First-principles data

LuSmO3 in P2_1/m was studied in GGA-PBE, where its formation energy per atom equals -3.39 eV per atom. BaIn3S5Cl in P1 was studied in r2SCAN+rVV10, where its net magnetization equals 0.00 μB/atom. Within r2SCAN+rVV10, Rh3KTe3 in P31m is found to have a volume of 25.7 Å^3/atom. Co3F14 in P-3 was studied in r²SCAN, where its ρ equals 3.15 g/cc and its E_coh per atom equals 3.13 eV per atom. Within r²SCAN, Bi2ZnYLi in P6_3/mmc is found to have a volume of 26.8 Å^3/atom. Within HSEsol, YRbSe2 in R-3m is found to have a net magnetization of 0.00 μB/atom. Within GGA-PBE, Rb4Th3O8 in R-3m is found to have a formation energy per atom of -2.64 eV per atom. VCu2LiO4 in Pmn2_1 was studied in r²SCAN, where its ρ equals 4.65 g/cc, its signed distance to the hull of all other phases (positive above) equals 35 meV/atom and its E_coh per atom equals 4.92 eV per atom.